* BaRh2(P2O7)2 (P-1): r2SCAN+SOC r2SCAN Eg w/ SOC 2.12 eV
* YCuMgSe3 (P21/m): r2SCAN+SOC r2SCAN Eg w/ SOC 0.97 eV
* Li7N2H (R-3m): r2SCAN+SOC r2SCAN Eg w/ SOC 1.17 eV
* LaInPO (R-3m): r2SCAN+SOC r2SCAN Eg w/ SOC 1.90 eV
* BaPoO3 (P21/m): r2SCAN+SOC r2SCAN Eg w/ SOC 1.67 eV
* Ba4SrSn5O15 (P4/mmm): r2SCAN+SOC r2SCAN Eg w/ SOC 1.63 eV
* Zn3ScAlO6 (R3m): r2SCAN+SOC r2SCAN Eg w/ SOC 2.59 eV
* C5H5ClN4 (Cmce): r2SCAN+SOC r2SCAN Eg w/ SOC 2.96 eV